Calculated properties

Q: What does r²SCAN+D3(BJ)-ATM give for tetragonal NaBaSF [P4/nmm] (remark: without LO-TO splitting)?
A: The ω_max(Γ) is 326 cm^-1.

Q: What does HSE06 give for tetragonal Ti2HfZn3 [P4/mmm]?
A: The calculated band gap is 0.00 eV.